{"compound": "InAu2Sb", "space_group": "R-3m, no. 166", "method": "r2SCAN", "formation energy per atom [eV atom⁻¹]": -0.1}
{"compound": "Pd3PtIn4", "space_group": "Pm, no. 6", "method": "GAM", "remark": "doubtful: it includes the strain energy of another functional's geometry", "formation energy per atom [eV atom⁻¹]": -0.4}
{"compound": "MgTa2S6", "space_group": "C2/m, no. 12", "method": "MS0", "remark": "doubtful: it includes the strain energy of another functional's geometry", "formation energy per atom [eV atom⁻¹]": -0.9}
{"compound": "ordered Cs0.5Na0.5Cl", "space_group": "P4/nmm, no. 129", "method": "r2SCAN", "formation energy per atom [eV atom⁻¹]": -2.1}
{"compound": "Ga4Al3Sb7", "space_group": "R3m, no. 160", "method": "rSCAN", "remark": "doubtful: it includes the strain energy of another functional's geometry", "formation energy per atom [eV atom⁻¹]": -0.3}
{"compound": "K2Ti2F4BrCl3", "space_group": "I4mm, no. 107", "method": "LDA", "remark": "doubtful: it includes the strain energy of another functional's geometry", "formation energy per atom [eV atom⁻¹]": -2.8}
{"compound": "Mg3Zn2CdCl6", "space_group": "C2/m, no. 12", "method": "HSE06", "formation energy per atom [eV atom⁻¹]": -1.3}
{"compound": "Sc3TiGa2Co6", "space_group": "Immm, no. 71", "method": "HSE06", "formation energy per atom [eV atom⁻¹]": -0.2}
{"compound": "RbHgBiF6", "space_group": "P312, no. 149", "method": "PBEsol", "formation energy per atom [eV atom⁻¹]": -2.2}
{"compound": "TiOs2Ge", "space_group": "Fm-3m, no. 225", "method": "MACE-MPA-0 (machine-learned potential)", "formation energy per atom [eV atom⁻¹]": -0.4}
{"compound": "SrCaPtAu", "space_group": "F-43m, no. 216", "method": "PET-MAD-S 1.6 (machine-learned potential)", "formation energy per atom [eV atom⁻¹]": -0.8}
{"compound": "Ti2SiPTe2", "space_group": "P-4m2, no. 115", "method": "SCAN", "remark": "doubtful: it includes the strain energy of another functional's geometry", "formation energy per atom [eV atom⁻¹]": -0.8}